{"compound": "tetragonal Y₃Rh₂Pt", "space_group": "#123", "method": "r2SCAN meta-GGA", "real dielectric function ε_1(633 nm)": -5.7, "ε_2 at 633 nm": 9.7}
{"compound": "tetragonal V₃MnRu₂", "space_group": "#123", "method": "r2SCAN meta-GGA", "formation energy [eV atom⁻¹]": -0.28}
{"compound": "orthorhombic Li₂Si₃O₇ (lithium trisilicate)", "space_group": "#57", "method": "r2SCAN meta-GGA", "mean Bader basin volume V_Bader of Li [Å^3]": 3.0, "mean Bader basin volume V_Bader of Si [Å^3]": 2.8, "mean Bader basin volume V_Bader of O [Å^3]": 18.3}
{"compound": "YAg3In2", "space_group": "C2/m", "method": "r2SCAN meta-GGA", "reflectance at a wavelength of 450 nm [%]": 58, "reflectance at a wavelength of 550 nm [%]": 61, "reflectance at a wavelength of 633 nm [%]": 65, "reflectance at a wavelength of 650 nm [%]": 66}
{"compound": "Rb4La3SbS8", "space_group": "R-3m", "method": "r²SCAN+rVV10 shifted to the HSE06 gap", "n_⊥c (λ = 589 nm)": 2.59, "refractive index along the c axis at 589 nm": 2.34}
{"compound": "monoclinic Li₂RhCl₆", "space_group": "#14", "method": "HSE06 hybrid DFT", "calculated E_g^dir [eV]": 1.49}
{"compound": "rhombohedral Bi₂Ti₃(PO₄)₆", "space_group": "#146", "method": "HSE06 hybrid DFT", "calculated electronic band gap [eV]": 4.11}
{"compound": "tetragonal CoMnN₂", "space_group": "#122", "method": "r2SCAN meta-GGA", "absorption cross section per particle volume (C_abs/V) for a small sphere immersed in water, 400 to 700 nm [μm²/μm³]": 16, "absorption cross section per particle volume (C_abs/V) for a small sphere immersed in water, 700 to 1350 nm [μm²/μm³]": 4.9}
{"compound": "cubic UPb₃", "space_group": "#221", "method": "r2SCAN meta-GGA", "real dielectric function ε_1(633 nm)": -17, "ε_2 at 633 nm": 24}
{"compound": "triclinic LiBaMg₂AlSi₃O₁₀F₂", "space_group": "#1", "method": "r2SCAN meta-GGA", "hole eff. mass (2° from a) [mₑ]": 12, "hole mass 10° off the (010) normal [mₑ]": 16}
{"compound": "tetragonal Ca₂Ru₂SnSi", "space_group": "#99", "method": "r2SCAN meta-GGA", "4d-projected electron count per Ru site in the occupied bands": 7.7, "occupied Ru 4d band centre relative to E_F [eV]": -2.00, "5s-projected electron count per Sn site in the occupied bands": 1.5, "occupied Sn 5s band centre relative to E_F [eV]": -7.72, "5p-projected electron count per Sn site in the occupied bands": 3.2, "occupied Sn 5p band centre relative to E_F [eV]": -2.61}
{"compound": "ScNi2Zn", "space_group": "I4/mmm", "method": "r2SCAN meta-GGA", "3d-projected electron count per Sc site in the occupied bands": 2.1, "occupied Sc 3d band centre relative to E_F [eV]": -2.45, "3d-projected electron count per Ni site in the occupied bands": 8.9, "occupied Ni 3d band centre relative to E_F [eV]": -1.94, "3d-projected electron count per Zn site in the occupied bands": 9.9, "occupied Zn 3d band centre relative to E_F [eV]": -7.17}